Computed values

compound & space group & functional & remark & result \\
\hline
ZnReO3F3 & #31 & r2SCAN+rVV10 & - & density 5.15 g/cm³; energy above competing phases 1 meV/atom; cohesive energy 4.76 eV/atom \\
Ag4CdGe2S7 & #9 & PET-MAD corrected by r2SCAN, by classical dynamics & an upper limit & log tracer diffusion coefficient of Ag (or its upper limit) at 600 K in the perfect crystal -8.39 log₁₀ of cm²/s; log10 of Ag's ionic conductivity (or its upper limit) at 600 K in the perfect crystal, in dynamics under a potential corrected by DFT -3.60 S/cm \\